First-principles data

Within scalar-relativistic PBE0, the isolated neutral As–Ba diatomic system (lowest electronic state found, relative to the separate atoms) (remark: not checked against measurements) is found to have an interaction potential at an internuclear distance of 2.2 Å of -0.265 eV and an interaction potential at an internuclear distance of 2.4 Å of -1.469 eV. Within transition-state theory on r2SCAN+rVV10, the reaction HfCp2Cl2 → Hf(C5H5)2Cl* + Cl* (HfCp2Cl2 = dichlorobis(cyclopentadienyl)hafnium) at a full inhibitor layer of acetylacetone (enol) (bound by Hacac → C5H7O2* + ½ H2; 2.7 per nm²) on clean tungsten (110) surface (1.48 nm² cell, gas at 10 Pa) (remark: not checked against measurements; other bonds change too; the inhibitors move aside, over an unknown barrier; with estimated vibrations) is found to have an Arrhenius activation energy of the reaction from the adsorbed state at 250 °C of 0.41 eV, a log10(A / s⁻¹) for the reaction from the adsorbed state at 250 °C of 12.0, a log10 of the rate constant from the adsorbed state in s⁻¹ at 250 °C of 8.0 and a log10 of the one-way (forward) rate per site in s⁻¹ at 250 °C, with no reverse reaction of -1.4.